Q: What does PW6B95-D3(BJ)//ωB97X-D3(BJ) give for the gas-phase ligand exchange Ir(cod)Cp + AlH3 → IrH(cod) + AlH2Cp (cod: 1,5-cyclooctadiene) (remark: not checked against measurements; one step's saddle wasn't found in DFT)?
A: The transition-state enthalpy at 298 K (relative to the separated reactants, singlet path, step 1 of 2) is 17.3 kJ/mol.

Q: What does CCSD(T)//ωB97X-D3(BJ) give for the exchange reaction BBr₃(g) + BCl₃(g) → BBr₂Cl(g) + BBrCl₂(g) (remark: not checked against measurements; its basis overbinds saddles with such heavy atoms, so the barrier is probably too low)?
A: The transition-state enthalpy at 298 K (relative to the separated reactants, singlet path, step 1 of 2) is 62.1 kJ/mol.

Q: What does PW6B95-D3(BJ)//ωB97X-D3(BJ) give for the gas-phase ligand exchange TaCp(CO)4 + AlCl3 → TaCl(CO)4 + AlCpCl2 (remark: not checked against measurements)?
A: The transition-state enthalpy at 298 K (relative to the separated reactants, singlet path, step 1 of 2) is 55.8 kJ/mol.

Q: What does PW6B95-D3(BJ)//ωB97X-D3(BJ) give for the gas-phase reaction Hf(CH3O)(MeCp)2(CH3) + SiH(NH2)3 → HfH(MeCp)2(CH3) + Si(NH2)3(OCH3) (second reactant: a molecular model of a hydride on nitride; surface modeled: silicon nitride) (remark: not checked against measurements; the saddle lies below the separated products; part of the path wasn't followed, so the barrier may be higher)?
A: The transition-state enthalpy at 298 K (relative to the separated reactants, singlet path) is 7.6 kJ/mol.

Q: What does ωB97M-V//ωB97X-D3(BJ) give for the gas-phase ligand exchange Rh(Me-amd)(CO)2 + AlCl3 → RhCl(CO)2 + Al(Me-amd)Cl2 (Me-amd: N,N'-dimethylacetamidinate) (remark: not checked against measurements)?
A: The transition-state enthalpy at 298 K (relative to the separated reactants, singlet path, step 2 of 2) is -120.1 kJ/mol.

Task: estimate the PW6B95-D3(BJ)//ωB97X-D3(BJ) result for the gas-phase addition WO2Cl2 + HCOOH → WO(HCOO)(OH)Cl2 (remark: not checked against measurements; part of the path wasn't followed, so the barrier may be higher).
Answer: transition-state enthalpy at 298 K (relative to the separated reactants, singlet path, step 1 of 2) -33.1 kJ/mol

Q: What does ωB97M-V//ωB97X-D3(BJ) give for MoCl₄ + GeH₄ → MoH(GeH₃)Cl₄ (gas phase, oxidative addition) (remark: this method missed its lab check on activation energies; part of the path wasn't followed, so the barrier may be higher)?
A: The transition-state enthalpy at 298 K (relative to the separated reactants, singlet path) is 135.3 kJ/mol.

Task: estimate the r²SCAN-D4//ωB97X-D3(BJ) result for the protonolysis reaction SiH₂INH₂(g) + NH₃(g) → SiH₂(NH₂)₂(g) + HI(g) (remark: the same calculation in ωB97M-V missed its lab check on activation energies; a lower saddle may exist).
Answer: transition-state enthalpy at 298 K (relative to the separated reactants, singlet path, step 2 of 2) -6.3 kJ/mol